DFT results

Crystal	Symmetry	Method	Result	expt.
B1 RbCl	-	PBEsol	ρ 2.870 g/cm³; avg. NN distance r$_{NN}$ 3.270 angstrom; cell length a 6.541 angstrom; average Rb-site bond length (6 nearest neighbors) 3.270 angstrom	density = 2.76 g/cm³ (cubic, 298 K), a = 6.581 Å (298 K)
trigonal TiTa$_2$C$_3$	P$\bar{3}$m1, #164	PBEsol	ρ 11.62 g/cm³; avg. NN distance r$_{NN}$ 2.192 angstrom; cell length a 3.113 angstrom; cell length c 7.592 angstrom; average Ti-site bond length (6 nearest neighbors) 2.180 angstrom	-